wurtzite gallium nitride [P6_3mc, #186], Si replacing Ga paired with Al replacing Ga, charge +1, Cs symmetry | PBEsol at r²SCAN's lattice (remark: further local modes may be missing) | mean Si–N distance (defect Si to 4 N neighbours): 1.791 Å | mean Al–N distance (defect Al to 4 N neighbours): 1.911 Å